First-principles data

crystal, functional, remark, "diffusion activation energy along [001], including any defect formation [eV]", "diffusion activation energy along [1-20], including any defect formation [eV]"
Bi diffusion along the Σ5 (210)[001] symmetric tilt grain boundary in fcc Cu, PBEsol, the same calculation in r2SCAN missed its lab check, 1.78, 2.00